compound  symmetry  functional  remark  result
Cu2RhCo4Ni  P4/mmm  DFT (PBEsol)  -  elastic constant C11 282.6 GPa; elastic constant C12 203.6 GPa; elastic constant C13 174.8 GPa; elastic constant C33 286.3 GPa; elastic constant C44 131.6 GPa; Poisson's ratio (Hill average) 0.320
In4MnPd5  P4/mmm  SevenNet-l3i5 (machine-learned potential)  not the ground state  elastic constant C11 114.2 GPa; elastic constant C12 115.2 GPa; elastic constant C13 113.8 GPa; elastic constant C33 127.8 GPa; elastic constant C44 28.94 GPa
tetragonal MgTaBi  P4/nmm  DFT (PBEsol)  doubtful: the cell is unstable against strain in DFT  elastic constant C11 84.67 GPa; elastic constant C12 109.0 GPa; elastic constant C13 46.69 GPa; elastic constant C33 126.5 GPa; elastic constant C44 11.03 GPa
cubic Ni2CoPb  F-43m  SevenNet-0 (machine-learned potential)  -  elastic constant C11 131.4 GPa; elastic constant C12 149.8 GPa; elastic constant C44 25.41 GPa